Calculated properties

[r2SCAN meta-GGA] Ag2Hg2P2Se3S5 (P1): formation energy = -0.26 eV per atom
[HSE06 hybrid DFT] TaRhPt (P63/mmc): formation energy = -0.71 eV per atom
[HSE06 hybrid DFT] In2Ga2PAs3 (Pmm2): formation energy = -0.39 eV per atom
[PET-OMAD-S (machine-learned potential)] tetragonal ZrGa (P4/mmm, no. 123): formation energy = -0.58 eV per atom
[HSE06 hybrid DFT] tetragonal Ir3Si (I4/mcm, no. 140) (remark: doubtful: it includes the strain energy of another functional's geometry): formation energy = -0.51 eV per atom [measured: formation enthalpy = -36.7 kcal/mol, or -0.398 eV/atom (298 K)]
[mBEEF] BaHgAsH (P4/nmm) (remark: doubtful: it relaxed to a cell whose proportions differ from the given one's by over 8%): formation energy = -0.58 eV per atom
[r2SCAN+SOC] monoclinic Sr2PdIn3 (Cm, no. 8): formation energy = -0.66 eV per atom
[revTPSS] orthorhombic Ge5C (Imm2, no. 44) (remark: doubtful: it includes the strain energy of another functional's geometry): formation energy = 0.29 eV per atom
[WC] orthorhombic ordered KNa0.5Li0.5ZnSe2 (C222, no. 21): formation energy = -0.96 eV per atom
[HSE06 hybrid DFT] triclinic TaNbW2BC (P1, no. 1): formation energy = -0.39 eV per atom
[SevenNet-0 (machine-learned potential)] trigonal SrLaAg2Si2 (P-3m1, no. 164): formation energy = -0.46 eV per atom
[BEEF-vdW] La2YF3At6 (Cm): formation energy = -2.45 eV per atom